Simulation summary

According to rVV10, Sr2N [R-3m] has an average DOS within approximately ±0.2 eV of the Fermi level of 0.354 states/eV per atom and a mean Fermi speed of 4.332 10⁵ m/s.
At the r2SCAN+rVV10 level, Co₂NiCu₂Al₅ [#8] shows a theoretical VBM–CBM gap of 0.0 eV.
At the hybrid DFT (HSE06) level, Cu₄FeSi₂S₇ [#5] (remark: not the ground state) shows a largest local spin magnetic moment μ_spin of 3.524 μ_B.
According to DFT-PBEsol, YNiAl₃ [#62] (+1.5% uniaxial strain along [010], other dimensions held) has an average DOS within approximately ±0.4 eV of the Fermi level of 0.452 states/eV per atom, an elastic strain energy of 2.212 meV per atom and a uniaxial stress (tension positive) of 2.867 GPa.
According to DFT (r2SCAN), CoPt₂Ni₅ [#139] has a magnetic moment of 0.8 μB/atom.
According to DFT-PBEsol, Ca₃MgTe₄O₁₆ [#5] has a volume per atom of 13 Å^3/atom.
According to hybrid DFT (HSE06), K₂CdSnI₆ [#146] (+2% biaxial strain in the (0001) plane) has a theoretical VBM–CBM gap of 1.9 eV.
According to DFT (r2SCAN), ZrNbZn₆ [#65] (Cmmm order) has a theoretical density of 7.673 g/cm³, a mean nearest-neighbour (NN) spacing of 2.750 angstrom, a cell parameter a of 5.611 angstrom, a b of 16.84 angstrom and a unit cell dimension c of 7.919 angstrom.
At the hybrid DFT (HSE06) level, Mn2MoN [R3m] shows a theoretical VBM–CBM gap of 0.0 eV.
At the DFT-PBEsol level, Co₃RuNi₄Si₄ [#2] shows a heat of formation of -0.6 eV per atom.
At the PET-OMat-S (machine-learned potential) level, Hf4FeCu3 [Pmmm] shows an incompressibility of 133 GPa.
According to r2SCAN+D3(BJ), Bi₂Sb₂STe₅ [#160] (-1% uniaxial strain along [11-20]) has a volume per atom of 32 Å^3/atom.
At the DFT (r2SCAN) level, MoSbF₆ [#148] shows a heat of formation of -2.5 eV per atom.
At the PET-OMat-S (machine-learned potential) level, Nb₄Co₃Ni₃Cu₂ [#6] shows a minimum optical phonon frequency ω_min at the Γ point (imaginary modes negative) of 47.33 1/cm.
According to GLLB-SC, Y6WS12 [R-3] (-0.8% biaxial strain in the (0001) plane) has a harmonic mean of the directional hole effective masses of 0.673 m₀.
At the DFT-PBEsol level, SiGe [#58] (on the lattice of SiSn) shows a Voigt–Reuss–Hill shear modulus of 37.13 GPa, an isotropic Young's modulus in the Voigt–Reuss–Hill (VRH) scheme of 71.54 GPa, a Voigt-Reuss-Hill Poisson ratio ν_VRH of -0.037, a longitudinal wave speed c_L in a polycrystal of 4.789 km/s, a polycrystalline transverse sound velocity of 3.446 km/s and a Debye temperature Θ_D from the average sound velocity of 371.0 K.
According to DFT-PBEsol, brownmillerite Sr₂In₂O₅ (-1.6% biaxial strain in the (100) plane) (remark: doubtful) has a harmonic mean of the directional hole effective masses of 0.717 m₀.
At the TM level, Sr₂ZrNbO₆ [#87] shows an average DOS within approximately ±0.2 eV of the Fermi level of 0.243 states/eV per atom.
At the DFT (LDA) level, HfZr₂TiO₈ [#21] (+3% biaxial strain in the (010) plane, other dimensions held) shows an elastic strain energy of 33.66 meV per atom and an avg. in-plane stress (+ = tension) of 12.69 GPa.
According to PET-OMat-S (machine-learned potential), Ca₄SbAsBr₂ [#119] has an incompressibility of 26 GPa.
According to DFT (r2SCAN), BaCoC₂O₆ [#166] (spins alternating (0001) planes) has a theoretical density of 4.316 g/cm³ and a mean nearest-neighbour (NN) spacing of 1.527 angstrom.
At the r2SCAN+SOC level, tetragonal scheelite BiVO4 [I41/a] (+1.6% biaxial strain in the (001) plane) shows an electron effective mass m* of 1.25 m₀.
At the DFT-PBEsol level, LaScO₃ [#13] shows a minimum optical phonon frequency ω_min at the Γ point (imaginary modes negative) of -67.61 1/cm.
According to hybrid DFT (HSE06), URh₂Pb₂ [#139] has an average DOS within approximately ±0.4 eV of the Fermi level of 0.373 states/eV per atom and a largest local spin magnetic moment μ_spin of 2.972 μ_B.